Computed values

rhombohedral RuMn₂Ba₃O₉ in R3m, rhombohedral / DFT (r2SCAN) / density: 6.38 g/cm³ / energy above competing phases: 10 meV/atom / cohesive energy: 5.38 eV/atom
cubic Sc₇BiAg₈Cs₁₆Br₄₈ in Fm-3m, cubic / HSEsol / density: 4.67 g/cm³ / energy above competing phases: 4 meV/atom
orthorhombic Mo₇Sc₁₆AuO₄₈ in Fmmm, orthorhombic / DFT (r2SCAN) / density: 4.64 g/cm³ / energy above competing phases: 75 meV/atom / cohesive energy: 6.30 eV/atom / states at Fermi level: 0.15 per eV per atom
Rb2S5 in P212121 / r2SCAN+rVV10 / density: 2.83 g/cm³ / energy above competing phases: -17 meV/atom / cohesive energy: 3.18 eV/atom [experiment: density 2.67 g/cm³]
rhombohedral MnLi₂Br₆ in R-3, rhombohedral / r2SCAN+rVV10 / density: 4.15 g/cm³ / energy above competing phases: -2 meV/atom / cohesive energy: 2.93 eV/atom
triclinic Pd₁₃Rh₂ in P-1, triclinic / DFT (r2SCAN) / density: 11.81 g/cm³ / energy above competing phases: 22 meV/atom / cohesive energy: 4.25 eV/atom / states at Fermi level: 0.97 per eV per atom
monoclinic AlGe in P2₁/c, monoclinic / DFT (r2SCAN) / density: 3.93 g/cm³ / energy above competing phases: 35 meV/atom / cohesive energy: 3.70 eV/atom
triclinic In₇Mg₁₆Cu₈AgSe₃₂ in P1, triclinic / r2SCAN+rVV10 / density: 4.48 g/cm³ / energy above competing phases: 52 meV/atom / cohesive energy: 3.59 eV/atom / states at Fermi level: 0.28 per eV per atom
tetragonal Bi₁₀Ca₁₁ in I4/mmm, tetragonal / r2SCAN+rVV10 / density: 6.37 g/cm³ / energy above competing phases: -7 meV/atom / cohesive energy: 3.35 eV/atom / states at Fermi level: 0.26 per eV per atom
vacancy-ordered double perovskite Rb2HfCl6 in Fm-3m / r2SCAN+rVV10 / density: 3.70 g/cm³ / energy above competing phases: -108 meV/atom / cohesive energy: 4.16 eV/atom
LiCa3RuO6 in R-3c / DFT (r2SCAN) / density: 4.11 g/cm³ / energy above competing phases: -31 meV/atom / cohesive energy: 5.35 eV/atom
orthorhombic InSc₄S₆ in Cmcm, orthorhombic / r2SCAN+rVV10 / density: 3.62 g/cm³ / energy above competing phases: 107 meV/atom / cohesive energy: 5.36 eV/atom / states at Fermi level: 0.27 per eV per atom
triclinic SnAg₈As₇Se₁₆ in P-1, triclinic / r2SCANh / density: 6.34 g/cm³ / energy above competing phases: 82 meV/atom
AgMg2AlSe4 in Pmn21 / DFT (r2SCAN) / density: 4.06 g/cm³ / cohesive energy: 3.61 eV/atom
Ba5P4 in Pnma / r2SCAN+rVV10 / density: 4.64 g/cm³ / energy above competing phases: -19 meV/atom / cohesive energy: 4.10 eV/atom
monoclinic Tl₂O₃ in P2₁/m, monoclinic / DFT (r2SCAN) / density: 11.03 g/cm³ / cohesive energy: 3.23 eV/atom / states at Fermi level: 0.087 per eV per atom [experiment: Tl2O3 (Ia-3): cohesive energy 3.12 eV per atom (heats of formation); Tl2O3 (avicennite, bixbyite type, Ia-3): density 10.35 g/cm³]
rhombohedral Mo₂Ta₃ in R-3m, rhombohedral / DFT (r2SCAN) / density: 14.41 g/cm³ / energy above competing phases: -1 meV/atom / cohesive energy: 7.20 eV/atom / states at Fermi level: 0.74 per eV per atom
rhombohedral IrCa₄O₆ in R-3c, rhombohedral / DFT (r2SCAN) / density: 5.32 g/cm³ / energy above competing phases: 30 meV/atom / cohesive energy: 5.55 eV/atom
Hf3Al4C6 in R-3m / DFT (r2SCAN) / density: 7.68 g/cm³ / energy above competing phases: 20 meV/atom / cohesive energy: 6.70 eV/atom / states at Fermi level: 0.14 per eV per atom
tetragonal Be₄CdTe₅ in I-4, tetragonal / DFT (r2SCAN) / density: 5.26 g/cm³ / energy above competing phases: 26 meV/atom / cohesive energy: 3.22 eV/atom
MgPt5 in Cmmm / DFT (r2SCAN) / density: 18.21 g/cm³ / energy above competing phases: 1 meV/atom / cohesive energy: 5.46 eV/atom / states at Fermi level: 0.74 per eV per atom
tetragonal Al₂SrTe₄ in I422, tetragonal / r2SCAN+rVV10 / density: 4.69 g/cm³ / energy above competing phases: 13 meV/atom / cohesive energy: 3.76 eV/atom
tetragonal AlGaAg₂Te₄ in I-4, tetragonal / r2SCAN+rVV10 / density: 5.64 g/cm³ / energy above competing phases: 0 meV/atom / cohesive energy: 3.22 eV/atom
wurtzite ZnSe in P6₃mc, hexagonal / DFT (r2SCAN) / density: 5.27 g/cm³ / energy above competing phases: -523 meV/atom / cohesive energy: 2.85 eV/atom [experiment: density 5.26 g/cm³ (wurtzite, 300 K); ZnSe (F-43m): cohesive energy 2.58 eV per atom (heats of formation)]